rearranged form of amorphous Al2O3 with F, then modified (O replaced by 2 F: 5.4 per nm²), recoil ejection of AlF from the surface, kick along the outward normal to the group AlF as a whole with ligands that it shared with its neighbours, which has 1 Al-O, 3 Al-F and 1 F-Al bonds to the surface and whose Al lies 2.14 Å below the highest atom, 1.11 nm² cell at 0 K, one trajectory after a recoil of 13.33 eV, the departing fragment being the kicked atoms with any ligands that hung on them, less any that have broken away
functional: r2SCAN molecular dynamics
remark: a learned potential made the glass
magnetic moment within the departing fragment's atomic spheres at 91.34 fs: 0.00 Bohr magnetons
magnetic moment within the departing fragment's atomic spheres at 117.52 fs: 0.00 Bohr magnetons
magnetic moment within the departing fragment's atomic spheres at 278.93 fs: 0.00 Bohr magnetons

initially adsorbate-free Al(100) slab with Cl added at an areal density of 18.9 nm⁻², recoil ejection of AlCl2 from the surface, outward normal recoil of the entire AlCl2 group, E = 2.353 eV (2 Al-Cl bonds to the substrate, Al depth 1.30 Å from the topmost atom), 1.27 nm² lateral cell, 0 K, 1 trajectory, ejected fragment = kicked atoms + ligands carried along − any that split off
functional: r2SCAN molecular dynamics
remark: may be off, as the trajectory didn't conserve energy well
magnetic moment within the departing fragment's atomic spheres at 845.45 fs: 0.00 Bohr magnetons
magnetic moment within the departing fragment's atomic spheres at 977.91 fs: 0.00 Bohr magnetons

bare a-InGaZnO4 modified by 2:1 F-for-O replacement (0.9/nm²), recoil ejection of GaF from the surface, kick along the outward normal to the group GaF as a whole with ligands that it shared with its neighbours, which has 3 Ga-O, 1 Ga-F and 1 F-In bonds to the surface and whose Ga lies 1.48 Å below the highest atom, 1.16 nm² cell at 0 K, one trajectory after a recoil of 17.18 eV, the departing fragment being the kicked atoms with any ligands that hung on them, less any that have broken away
functional: r2SCAN molecular dynamics
remark: a learned potential made the glass
magnetic moment within the departing fragment's atomic spheres at 82.48 fs: 0.00 Bohr magnetons
magnetic moment within the departing fragment's atomic spheres at 103.62 fs: 0.00 Bohr magnetons
magnetic moment within the departing fragment's atomic spheres at 126.56 fs: 0.00 Bohr magnetons
magnetic moment within the departing fragment's atomic spheres at 158.11 fs: 0.00 Bohr magnetons
magnetic moment within the departing fragment's atomic spheres at 191.11 fs: 0.00 Bohr magnetons
magnetic moment within the departing fragment's atomic spheres at 224.11 fs: 0.00 Bohr magnetons

monoclinic HfO2 (-111) surface, originally unterminated, in which S replaces O at 5.3 per square nanometre, recoil ejection of HfS from the surface, Hf at z_top − 1.44 Å (z_top = highest atom), HfS kicked as one unit along the outward normal with its shared ligands, bonded to the surface via 3 Hf-O, 2 Hf-S and 1 S-Hf, A = 1.31 nm², T = 0 K, 19.02 eV recoil, single trajectory, fragment = kicked atoms + ligands that went with them − any that came off
functional: r2SCAN molecular dynamics
remark: may be off, as the trajectory didn't conserve energy well
magnetic moment within the departing fragment's atomic spheres at 111.06 fs: 0.00 Bohr magnetons
magnetic moment within the departing fragment's atomic spheres at 135.06 fs: 0.00 Bohr magnetons
magnetic moment within the departing fragment's atomic spheres at 168.06 fs: 0.00 Bohr magnetons
magnetic moment within the departing fragment's atomic spheres at 216.06 fs: 0.00 Bohr magnetons
magnetic moment within the departing fragment's atomic spheres at 274.77 fs: 0.00 Bohr magnetons
magnetic moment within the departing fragment's atomic spheres at 334.42 fs: 0.00 Bohr magnetons